Computed values

extra K atom in porous OSG (SiCOH) with CH3:Si = 2:3, charge 0, mean over cells; r²SCAN (remark: the glass is a bond-switching model; charge or spin leaves the guest in some cells); Bader charge of K in the initial state of the migration 0.42 e; M_tot (initial state of migration) 1 Bohr magnetons; first-neighbor distance of K at the starting point of the migration path 2.83 Å; initial-state strain energy of the glass matrix for migration 0.12 eV
free-standing monolayer 1H-MoS2 with a 21.8°, S-S-bonded 5-7 tilt boundary and one adsorbed K atom, where it lands; r2SCAN+rVV10; q_Bader(K) 0.90 e; shortest K–S distance d_min 3.11 Å
single K interstitial in borosilicate glass containing four B per 15 Si atoms, charge +1, mean over cells; r²SCAN (remark: the glass is a bond-switching model); q_Bader(K) at the migration saddle 0.93 e; total magnetic moment at the transition state of migration 0 Bohr magnetons; nearest-neighbour distance of K at the migration saddle point 2.70 Å; strain energy of the glass at the transition state of migration 0.44 eV
single K adatom on a free-standing pristine 1T-ZrS2 monolayer, where it lands; r2SCAN+rVV10; q_Bader(K) 0.90 e; shortest K–S distance d_min 3.08 Å
one potassium atom on an unsupported, defect-free hexagonal bilayer of SiO2, where it lands; r2SCAN+rVV10; q_Bader(K) 0.78 e; K magnetic moment (Hirshfeld) 0.18 Bohr magnetons; net spin magnetization 1 Bohr magnetons; shortest K–O distance d_min 2.92 Å; shortest K–Si distance d_min 3.62 Å
K_i in amorphous W2N, relaxed from the largest voids, mean over sites; r²SCAN (remark: a learned potential made the glass); QTAIM charge of K at the saddle point of the hop with the smallest migration barrier 0.60 e; atoms-in-molecules (AIM) volume of K at the saddle of the easiest diffusion jump 13.7 Å^3; magnetic moment on K at the transition state for the lowest-energy-barrier hop 0.0 Bohr magnetons; NN distance of K (saddle point, lowest-barrier hop) 2.31 Å
one K atom on a substrate-free InSe single layer with an isolated Se vacancy in the uppermost Se plane, where it lands from below; r2SCAN+rVV10; q_Bader(K) 0.88 e; K magnetic moment (Hirshfeld) 0.00 Bohr magnetons; net spin magnetization 1 Bohr magnetons; shortest K–Se distance d_min 3.21 Å
K adatom on free-standing O-doped 1H-WSe2 monolayer (one upper-face Se replaced by O), where it lands from below; r2SCAN+rVV10; q_Bader(K) 0.90 e; shortest K–Se distance d_min 3.18 Å
K_i in amorphous La2O3, charge +1, mean over cells; r²SCAN (remark: a learned potential made the glass; a saddle is unconfirmed); q_Bader(K) at the migration saddle 0.77 e; total magnetic moment at the transition state of migration 0 Bohr magnetons; nearest-neighbour distance of K at the migration saddle point 2.39 Å; strain energy of the glass at the transition state of migration 1.41 eV
one K interstitial in carbon-doped oxide (SiCOH) with one in four bridges being CH2, charge +1, mean over cells' lowest sites; r²SCAN (remark: the glass is a bond-switching model); q_Bader(K) 0.90 e; net spin magnetization 0 Bohr magnetons
one K atom on a free-standing trigonal-prismatic (1H) WS2 monolayer missing one S atom from its upper face, where it lands from below; r2SCAN+rVV10; q_Bader(K) 0.90 e; K magnetic moment (Hirshfeld) 0.00 Bohr magnetons; net spin magnetization 1 Bohr magnetons; shortest K–S distance d_min 3.08 Å
K_i in amorphous Si3N4, charge +1, mean over cells; r²SCAN (remark: a learned potential made the glass; a saddle is unconfirmed); q_Bader(K) at the migration saddle 0.71 e; total magnetic moment at the transition state of migration 0 Bohr magnetons; nearest-neighbour distance of K at the migration saddle point 2.28 Å; strain energy of the glass at the transition state of migration 3.02 eV